DFT results

Compound  Space group  System  Theory  Density of states within about 0.2 eV of the Fermi energy [states/eV per atom]
V2CrFe  Fm-3m  -  r2SCAN+SOC  0.343
LuZnGa3  I4mm  on the lattice of LaZnGa3  AM05  0.282